Simulation summary

| formula | symmetry | system | functional | remark | site energy at 0.3 Å from the fault center toward the cation face (hexagonal stacking) [eV] | site energy at 2.2 Å from the fault center toward the anion face (hexagonal stacking) [eV] |
|---|---|---|---|---|---|---|
| SiC | F4̄3m, #216 | Pb substituting for Si at an intrinsic stacking fault (ISF) on (111), charge state 0, relative to its bulk site | HSE06 on r2SCAN geometries (VASP) | not checked against measurements | -0.012 | -0.042 |